First-principles data

The (001) surface of NiTe3 (P2/m) (no spin) was studied in r2SCAN+rVV10, where its workfunction equals 4.74 eV.
the ZrWMo (013) surface (Imma, No. 74) was studied in DFT (PBEsol), where its workfunction equals 4.00 eV.
The (10-11) surface of Ti4CoBe3 (R-3m) was studied in r2SCAN meta-GGA, where its workfunction equals 3.88 eV.
Within r2SCAN meta-GGA, the (011) surface of nickel digermanide (NiGe2) (Pnnm, No. 58) (non-spin-polarized) is found to have a workfunction of 4.50 eV.
Within r2SCAN meta-GGA, the (010) surface of hafnium digermanide (HfGe2) (Cmcm, No. 63) is found to have a workfunction of 4.28 eV.
The (213) surface of WPt3 (I4/mmm) was studied in r2SCAN meta-GGA, where its workfunction equals 5.22 eV.
Within r2SCAN meta-GGA, the MoBe2 (103) surface (I4/mmm, No. 139) is found to have a workfunction of 4.97 eV.
the TiTcSi (101) surface (Pnma, No. 62) was studied in r2SCAN meta-GGA, where its workfunction equals 4.25 eV.
Within r2SCAN meta-GGA, the Cu17AlP9 (100) surface (I-4m2, No. 119) is found to have a workfunction of 4.86 eV.
Within r2SCAN meta-GGA, the TaRh2Pt (221) surface (P4/mmm, No. 123) is found to have a workfunction of 4.64 eV.
Within r2SCAN meta-GGA, the (211) surface of TaNb (P42/mmc) is found to have a workfunction of 4.01 eV.
The (0001) surface of Sn2Nb2Se4Cl3 (R3) was studied in r2SCAN+rVV10, where its workfunction equals 5.59 eV.
Within r2SCAN meta-GGA, the LiMg2Ni (311) surface (Fm-3m, No. 225) (non-spin-polarized) is found to have a workfunction of 3.14 eV.
The (010) surface of Pt5In3 (Cmmm) was studied in r2SCAN meta-GGA, where its workfunction equals 4.39 eV.
Within r2SCAN meta-GGA, the Pd9Ti12Se8S16 (0001) surface (R-3m, No. 166) is found to have a workfunction of 5.09 eV.
the Y2ThNi2 (001) surface (Immm, No. 71) (non-spin-polarized) was studied in r2SCAN meta-GGA, where its workfunction equals 2.87 eV.
Within r2SCAN meta-GGA, the (201) surface of Fe3Al4 (C2/m) is found to have a workfunction of 4.41 eV.
The (001) surface of Ta8Re4Au3 (I4/mmm) was studied in r2SCAN meta-GGA, where its workfunction equals 4.97 eV.
the Ba2PdGa (10-1) surface (P2_1/m, No. 11) was studied in r2SCAN meta-GGA, where its workfunction equals 2.36 eV.
the BaPd2Bi2 (100) surface (P2_1/m, No. 11) was studied in r2SCAN+rVV10, where its workfunction equals 3.81 eV.
the ScTi4C5 (310) surface (I4/m, No. 87) was studied in r2SCAN meta-GGA, where its workfunction equals 4.71 eV.
Within r2SCAN meta-GGA, the (101) surface of LaRuOsSi2 (P4/nmm) is found to have a workfunction of 3.27 eV.
The (11-1) surface of NiCrO2 (P21/m) was studied in r2SCAN meta-GGA, where its workfunction equals 4.28 eV.
the LaCo2Al3 (11-20) surface (P6/mmm, No. 191) was studied in r2SCAN meta-GGA, where its workfunction equals 3.86 eV.